DFT results

[DFT-r2SCAN] I2RbTl (I4_1/amd): ρ = 4.79 g/cm^3, formation energy with respect to competing phases = 4 meV per atom, cohesive energy = 2.57 eV/atom
[vdW-DF-cx] Ca2CdS4Sn (Pmmm): ρ = 4.09 g/cm^3, formation energy with respect to competing phases = 35 meV per atom